First-principles data

Q: What does HSE06+BSE give for ZnHfO₃ [R3̄]?
A: The lowest direct exciton binding energy is 0.573 eV, the excitation energy of the lowest-lying bright excitonic state is 5.488 eV and the real part of the complex refractive index at 589 nm with excitonic effects is 2.090.